| Compound | Symmetry | System | Functional | Remark | A_iso(¹¹⁵In) [MHz] | b(¹¹⁵In) (A∥ = a + 2b) [MHz] |
|---|---|---|---|---|---|---|
| bixbyite indium sesquioxide | Ia-3, No. 206 | Os_In, charge +1, spin 1, on the In site with 6 O at a mean 2.18 Å, about Ci symmetry, nucleus: In with 6 O at 2.12 to 2.29 Å, 3.36 Å from the atom with the most spin, mean of 2 alike | DD-PBE0 on HSE06 geometries | the isotropic part lacks core polarization | 110 | 3.41 |
| ZB indium(III) phosphide | - | H_i-Vac_P complex, charge +1, spin 1/2, about Cs symmetry, nucleus: In with 4 P at 2.56 to 2.57 Å, 4.26 Å from the atom with the most spin | DD-PBE0 on HSE06 geometries | this charge is never the stable one; the isotropic part lacks core polarization | 122 | 5.79 |